DFT results

M-niobium pentoxide, [110] axis strained uniaxially by -2% by GGA-PBEsol (remark: without LO-TO splitting) → highest phonon wavenumber at q = 0 (without LO–TO splitting) 1019 cm^-1 [observed: unstrained Nb2O5 (H, P2/m): highest zone-centre phonon = 995 cm⁻¹ (298 K)]
Li2MnCl4 (I-42m), under biaxial strain of +0.8% in the (001) plane by LDA → magnetic moment per atom 0.7 Bohr magnetons per atom